WC predicts that WVGeSi3 (space group Amm2) has an electronic density of states near the Fermi level (within about 0.2 eV) of 0.339 states/eV per atom.